| formula | case | method | remark | Arrhenius activation energy of molecular desorption (250 °C) [eV] | log10 of the prefactor of molecular desorption in s⁻¹ (250 °C) | log10 of the rate constant of molecular desorption in s⁻¹ (150 °C) | log10 of the rate constant of molecular desorption in s⁻¹ (250 °C) | log10 of the rate constant of molecular desorption in s⁻¹ (350 °C) |
|---|---|---|---|---|---|---|---|---|
| Cu (111), bare | pentakis(dimethylamido)tantalum adsorbed on a full inhibitor layer of acetylacetone (enol) (bound by Hacac → C5H7O2* + ½ H2; 2.7 per nm²), less one molecule per cell,, 1.48 nm² cell | transition-state theory on r2SCAN+rVV10 | not checked against measurements; with estimated vibrations | 0.93 | 19.6 | 8.5 | 10.6 | 12.1 |